1. the reaction Ru(OH)* + H* → Ru* + H2O* on Ru(10-11): rev-vdW-DF2 (remark: the saddle is only one stage's, and another may be higher; DFT didn't follow the whole path) breaking Ru-O bond distance at the TS 2.03 Å, d(O–H) at the transition state for the incipient bond 1.43 Å, magnitude of the imaginary frequency at the transition state in the rigid-slab approximation 1103 cm⁻¹, Bader charge on the adsorbate in the transition state (net) -0.07 e, ZPE correction to the forward barrier -0.06 eV